DFT results

optB88-vdW gives a (110) slab of Mn₂Au₃Al in P4mm, no. 99 (film thickness 4.8 Å) a WF of 4.76 eV.

MS2 predicts that Cl incorporated on the S sublattice in a sheet of SrS₂O₆ (x_Cl = 25%) (remark: doubtful) has a CBM depth below vacuum of 5.05 eV.

MACE-MPA-0 (machine-learned potential) predicts that Ti₂Co₃Ga in P3̄m1, no. 164 has a lowest ω_opt(Γ) (< 0 if imaginary) of 88.49 cm^-1.

v2-sregTM predicts that a (110) slab of Ca₂AgIn in Fm3̄m, no. 225 (film thickness 5.3 Å) has a computed band gap Eg of 0.00 eV.

optB88-vdW gives a substitutional Mo dopant (16-fold site) in Nb in P6₃/mmc, no. 194 (sublattice concentration 1/36) (remark: doubtful: it includes the strain energy of another functional's geometry) a substitution energy of 0.84 eV.

WC gives a (100) slab of In₂Ga₃AsSb₄ in Imm2, no. 44 (film thickness 6.6 Å) (remark: doubtful: the gap is so narrow that the bands may be crossed or inverted) a computed band gap Eg of 0.03 eV.

PBEsol+D3(BJ) predicts that a (112̄0)-oriented slab of HgZnS₂ (film thickness ~8 Å, plane indexed on the ordered lattice) has an IP of 5.88 eV.

DFT-HSE06 gives SrPdSe2 in Cmcm a computed band gap Eg of 1.17 eV.

AM05 gives Se incorporated on the P sublattice in Ni₈In₂P in P4/mmm, no. 123 (sublattice concentration 1/4) (remark: doubtful: it includes the strain energy of another functional's geometry) a substitution energy of 1.66 eV.

DFT-HSE06 predicts that neutral Al on the In site (site 2 of 2) in In₃AlSb₄ in Amm2, no. 38 (cell size N_atoms = 32) has a computed maximum bandgap in the neighbourhood of the Fermi energy of 0.727 eV and a computed ε(lowest unoccupied) − ε(highest occupied) of 0.727 eV.

MACE-MPA-0+D3(BJ) (machine-learned potential) predicts that CaHgO₂ in C2/m, no. 12 has a compression modulus of 73 GPa.

DFT-PBEsol predicts that the (10-10) surface of Cd6Se5Te in P31m (13.1 Å film) has a CBM depth below vacuum of 4.39 eV.